| crystal | space group | theory | remark | decomposition energy per H2 released [eV per molecule] |
|---|---|---|---|---|
| orthorhombic LiAlH4 | Pnma | DFT-r2SCAN | the crystal is unstable | -0.01 |